Simulation summary

An O atom (bonded to 1 In and 3 Zn; 3.32 Å from the defect) at interstitial H (charge -1; as H on metal; nearest metals Zn at 1.8 Å, In at 1.9 Å, In at 2.8 Å, Ga at 2.8 Å and In at 3.1 Å) in low-density a-InGaZnO4 (ρ = 5.24 g/cm³) was studied in r²SCAN (remark: not checked against measurements; a learned potential made the glass; usually not the lowest form at this charge; without the cell's charged background, about 0.2 eV higher per unit of positive charge; with the core hole its sign may differ), where its initial-state contribution to the O 1s binding energy shift from the average over O atoms in the defect-free film equals -0.10 eV and its initial-state oxygen 1s core-electron binding energy minus that of the same atom without the defect equals 0.13 eV.